{"formula": "PdPtIn", "sg": "#12", "xc": "r²SCAN", "elastic constant (C46) [GPa]": 2.0}
{"formula": "Y4Ni4Al", "sg": "#12", "xc": "r²SCAN", "elastic constant (C44) [GPa]": 26.1, "elastic constant (C55) [GPa]": 34.3, "elastic constant (C66) [GPa]": 28.6, "elastic constant (C15) [GPa]": 4.1, "elastic constant (C25) [GPa]": -0.8, "elastic constant (C35) [GPa]": -2.9}
{"formula": "WAl4", "sg": "#8", "xc": "r²SCAN", "elastic constant (C44) [GPa]": 69.6, "elastic constant (C55) [GPa]": 80.7, "elastic constant (C66) [GPa]": 79.7, "elastic constant (C15) [GPa]": 17.8, "elastic constant (C25) [GPa]": -2.1, "elastic constant (C35) [GPa]": 13.9}
{"formula": "Ag10Si4O13", "sg": "#2", "xc": "r²SCAN", "elastic constant (C44) [GPa]": 10.3, "elastic constant (C55) [GPa]": 13.4, "elastic constant (C66) [GPa]": 31.2, "elastic constant (C14) [GPa]": 2.7, "elastic constant (C15) [GPa]": -1.1, "elastic constant (C16) [GPa]": -9.4}
{"formula": "NiTeO4", "sg": "P2/m", "xc": "r2SCAN+U+rVV10", "elastic constant (C44) [GPa]": 95.5, "elastic constant (C55) [GPa]": 31.4, "elastic constant (C66) [GPa]": 37.4, "elastic constant (C15) [GPa]": -7.8, "elastic constant (C25) [GPa]": -21.8, "elastic constant (C35) [GPa]": -54.2}
{"formula": "BaPd2Al2", "sg": "#139", "xc": "r²SCAN", "elastic constant (C11) [GPa]": 90.0, "elastic constant (C12) [GPa]": 41.1, "elastic constant (C13) [GPa]": 39.0, "elastic constant (C33) [GPa]": 53.8, "elastic constant (C44) [GPa]": 30.8, "elastic constant (C66) [GPa]": 11.7}
{"formula": "SrAl2C2", "sg": "#164", "xc": "r²SCAN", "elastic constant (C11) [GPa]": 274, "elastic constant (C12) [GPa]": 45.8, "elastic constant (C13) [GPa]": 47.6, "elastic constant (C33) [GPa]": 269, "elastic constant (C44) [GPa]": 101, "elastic constant (C14) [GPa]": -6.9}
{"formula": "Ti2Ni9Al", "sg": "#123", "xc": "r²SCAN", "elastic constant (C11) [GPa]": 297, "elastic constant (C12) [GPa]": 167, "elastic constant (C13) [GPa]": 168, "elastic constant (C33) [GPa]": 296, "elastic constant (C44) [GPa]": 146, "elastic constant (C66) [GPa]": 143}
{"formula": "zircon-type neodymium vanadate", "xc": "r²SCAN", "elastic constant (C11) [GPa]": 230, "elastic constant (C12) [GPa]": 39.4, "elastic constant (C13) [GPa]": 81.2, "elastic constant (C33) [GPa]": 309, "elastic constant (C44) [GPa]": 41.5, "elastic constant (C66) [GPa]": 9.8}
{"formula": "iron distannide (FeSn2)", "sg": "#70", "xc": "r²SCAN", "elastic constant (C44) [GPa]": 37.3, "elastic constant (C55) [GPa]": 46.2, "elastic constant (C66) [GPa]": 41.9}
{"formula": "Pt3Cu5", "sg": "Cmmm", "xc": "r²SCAN", "elastic constant (C44) [GPa]": 89.0, "elastic constant (C55) [GPa]": 87.1, "elastic constant (C66) [GPa]": 95.2}
{"formula": "Dion–Jacobson rubidium lanthanum tantalate", "xc": "r²SCAN", "elastic constant (C11) [GPa]": 259, "elastic constant (C12) [GPa]": 9.3, "elastic constant (C13) [GPa]": 47.5, "elastic constant (C33) [GPa]": 104, "elastic constant (C44) [GPa]": 6.3, "elastic constant (C66) [GPa]": 64.4}